cubic TaCo3S4 [P-43m, no. 215] was studied in BEEF-vdW (remark: not the ground state; doubtful: the cells may be in different spin or electronic states, so their differences needn't come from the stated change), where its volume per atom equals 19.9 Å³ per atom.

BaAg2GeSSe3 [P1] (+1% uniaxial strain along [100]) was studied in PBEsol, where its volume per atom equals 25.2 Å³ per atom.